Compound	Space group	System	Functional	E_strain [meV/atom]	Mean in-plane stress (negative in compression) [GPa]
γ-Si3N4	Fd-3m	+1.6% isotropic strain within the (110) plane	PBEsol	9.708	11.69